First-principles data

crystal  case  theory  remark  shortest cell edge in the pseudocubic setting [Å]  b_pc (a_pc ≤ b_pc ≤ c_pc) [Å]  largest pseudocubic lattice parameter [Å]
m-phase ZrO2 (P21/c) with a cerium content of 6.25% of all cations  lattice-matched to the polar phase's (111) plane under +2% biaxial strain, own minimum-energy orientation, cation disorder from a single Zr30Ce2O64 SQS  r2SCAN+rVV10  not checked against measurements  5.004  5.152  5.363
ZrO2 + 6.25 at.% Ti (cation basis), orthorhombic Pbca, antipolar  lattice-matched to the polar phase's (001) plane under -1% biaxial strain, own minimum-energy orientation, cation disorder from a single Zr30Ti2O64 SQS  r2SCAN+rVV10  not checked against measurements  4.990  5.086  5.212
charge-compensated Dy-doped tetragonal Hf0.5Zr0.5O2 (P42/nmc) with Dy on 6.25% of cation sites and vacancies on 1.56% of O sites  zero pressure, one Hf15Zr15Dy2O63 SQS  LDA  not checked against measurements  5.033  5.046  5.089
antipolar orthorhombic (Pbca) HfO2 with Er on 6.25% of the cation sites and compensating vacancies on 1.56% of the O sites  stress-free, one quasi-random Hf30Er2O63 cell  r2SCAN  not checked against measurements  5.037  5.082  5.244